bare Ge(100), with buckled dimers (p(2×2)), O atom (in MoO2; bonded to Mo, and to Ge of the surface) of the adsorbed product of the step MoO2Cl* → MoO2* + Cl* (earlier: MoO2Cl2 dissociates at its bond to Cl), coverage 0.78 per nm²; r2SCAN on r2SCAN+rVV10 geometries (remark: the product may have lower forms); Bader charge of O (ground state) -1.11 e; Bader charge of O (with the core hole, counting its charge) -0.72 e; adsorbate's gain of Bader electrons with the core hole (which overstates the charge transfer) 0.56
shorted capacitor of tetragonal (P42/nmc) Hf0.5Zr0.5O2 (100) between O-ended IrO2(100) electrodes, 8 cation planes thick, ordered alloy, clamped to the polar phase's lattice, pseudocubic indices, fourfold axis in the plane along the polar phase's long axis, rutile IrO2 strained to fit the film, abrupt single-domain model; LDA on r2SCAN+rVV10 geometries (remark: the same calculation in HSE06 missed its lab check; an electrode reconstructed); electron barrier (mean of both interfaces) 2.16 eV; hole barrier (mean of both interfaces) 1.92 eV
amorphous In-Ga-Zn oxide (In:Ga:Zn = 1:1:4), O vacancy holding one H (charge 0; as H on metal; the missing O was bonded to 2 Ga and 2 Zn; nearest metals Ga at 1.8 Å, Zn at 1.8 Å, Zn at 2.5 Å, Ga at 2.6 Å and Zn at 3.3 Å); HSE06 (remark: not checked against measurements; a learned potential made the glass; it may ionize in a larger cell); energy relative to the mean of the two neighbouring charge states (positive if this form is never stable) 0.86 eV
ZnSnO3 (amorphous), one H2 molecule, min.-energy site, 1 cell, d(center–nearest atom) = 2.42 Å in pristine glass, min. contact d(H···O) = 2.18 Å; r2SCAN on r2SCAN+rVV10 geometries (remark: not checked against measurements; a learned potential made the glass; for the intact gas, which may also react with the glass); solution energy (from the free gas, negative if bound) 0.25 eV
supported Ir_5 cluster on bare m-ZrO2(-111), lowest-lying isomer found, unreacted with the support; PBEsol (remark: the same calculation in r2SCAN+rVV10 missed its lab check); energy per atom relative to the bulk metal 2.55 eV; binding energy per atom against free atoms (positive if bound) 5.83 eV
bixbyite In2O3 (Ia-3), Mg–Ti complex (Mg_In–Ti_In), net charge 0, on 6-fold In (In–O distance 2.18 Å) and 6-fold In (In–O distances 2.13 to 2.23 Å) sites; r2SCAN; Bader charge of O (one atom 3.0 Å from the defect's centre) -1.28 e; Bader charge of O (mean over 2 atoms 3.5 Å from the defect's centre) -1.33 e; Bader charge of O (one atom 3.6 Å from the defect's centre) -1.27 e; Bader charge of In (one atom 4.3 Å from the defect's centre) 1.92 e; Bader charge of In (one atom 4.4 Å from the defect's centre) 1.92 e; Bader charge of In (one atom 4.9 Å from the defect's centre) 1.92 e
atomic Cl adsorbed on Ni-terminated δ-Ni2Si(100) (axes b < a < c) precovered with 5.7 Cl per nm², 1.05 nm² cell; rev-vdW-DF2; shortest bond from adsorbate Cl to surface Ni 2.22 Å
amorphous Ga-Zn mixed oxide with a molar Ga-to-Zn ratio of 1:1, Ga atom (bonded to 5 O; to 4 O without the defect; 2.37 Å from the defect) at interstitial H (charge -1; as a hydroxyl; nearest metals Zn at 2.4 Å, Ga at 2.4 Å, Zn at 2.4 Å, Zn at 2.6 Å and Ga at 3.2 Å); r2SCAN (remark: such values missed their lab check; a learned potential made the glass; metals trap two of the electrons; includes a lasting rearrangement of the glass); quadrupole coupling C_Q of ⁷¹Ga -25.4 MHz; field-gradient asymmetry η 0.62
amorphous In-Ga-Zn oxide (In:Ga:Zn = 10:1:1), O atom (bonded to 4 In; 3.97 Å from the defect) at interstitial H (charge -1; as H on metal; nearest metals In at 1.8 Å, In at 2.6 Å, In at 2.9 Å, In at 3.0 Å and In at 3.1 Å); LAK on r2SCAN geometries (remark: such values missed their lab check; a learned potential made the glass; the structure isn't a minimum in HSE06; usually not the lowest form at this charge); quadrupole coupling C_Q of ¹⁷O -1.46 MHz
adsorbate-free Si(001)-(2×1), reaction PH3(g) → PH2* + H* (dissociative adsorption) at neighbouring atoms of two dimers in one row (bare Ge and bare Ge), 2.36 nm² slab cell; r2SCAN+rVV10 (remark: this method missed its lab check on barriers; a state with two lone dangling bonds may have a lower, spin-polarized form); transition-state energy (relative to the separated reactants) -0.44 eV; reverse barrier 1.09 eV
near-interface O_i at the GaN(0001)/Al2SiO5 interface, 0.4 Å into the amorphous Al2SiO5 from interface 2, the N face, (000-1), of GaN against Al2SiO5, bonded to 1 H + 1 N at charge 0, bonded to 2 Al at charge -2, Fermi level at the VBM of GaN, against O2 molecules; HISS (remark: one site in one model; the defect moves or rebonds away from this site; not checked against measurements); formation energy (charge 0) 0.27 eV
Si(111), with one H on each top Si atom, etch step (*Si)3SiBr + HCl(g) → (*Si)2SiBrCl + *SiH (HCl breaking the Si-Si back bond), 1.15 nm² cell; transition-state theory on r2SCAN+rVV10 (remark: this method missed its lab check on barriers; a higher saddle may lie on the way; a lower path may exist; other bonds change too); log10 of the rate of crossing the barrier in s⁻¹ (from the gas at 1 Torr, per free site, 25 °C) -29.6; log10 of the rate of crossing the barrier in s⁻¹ (from the gas at 1 Torr, per free site, 250 °C) -15.7; log10 of the rate of crossing the barrier in s⁻¹ (from the gas at 1 Torr, per free site, 600 °C) -8.2; log10 of the rate constant of crossing the barrier in s⁻¹ (from the adsorbed state, 25 °C) -23.3; log10 of the rate constant of crossing the barrier in s⁻¹ (from the adsorbed state, 250 °C) -8.4
ZrC (Fm-3m), interstitial O (O_i), O kicks out one C and occupies its site, H2O and H2 partial pressures of 1 bar each, neglecting compound formation; RPBE on rescaled r2SCAN geometries (remark: not checked against measurements); log10 of the solubility in O atoms per host atom (100 °C) -20.5; log10 of the solubility in O atoms per host atom (400 °C) -11.7; log10 of the solubility in O atoms per host atom (800 °C) -7.4
hexagonal La2O3 (P-3m1), Al–Zr complex (Al_La–Zr_La), charge -1, C1 symmetry, local vibrational mode: the 2nd highest of 4 found about its light atoms; r2SCAN; share of the mode's kinetic energy (on the defect's Al) 0.44; share of the mode's kinetic energy (on an O 1.79 Å from the defect's Al) 0.29; share of the mode's kinetic energy (on an O 1.78 Å from the defect's Al) 0.22; angle of the motion from the c axis (for the defect's Al) 88 degrees
the gas-phase dissociation CoCp(CO)(N2)⁻ (in loosely held pieces) → Co(CO)(N2)⁻ + Cp; ωB97M-V//ωB97X-D3(BJ) (remark: not checked against measurements; the double hybrid and the other functionals disagree; spin-contaminated); dissociation energy at 0 K 3.29 eV
4H-SiC(0001), with one OH on each top Si atom, ordered monolayer of the silanetriol C2H8O3Si (O-H* + R-Si(OH)3 → O-Si(OH)2R* + H2O, R = ethyl), 4.07 molecules/nm², 1 per cell; optB88-vdW on rev-vdW-DF2 geometries (remark: this kind of calculation missed its lab check; on the hexagonally stacked one of this polytype's two terraces; such changes were mostly too negative; the silanes aren't cross-linked; the uncoated slab has two close forms, which differ in work function); change in work function on coating (the step in the vacuum level, with no band bending) -0.09 eV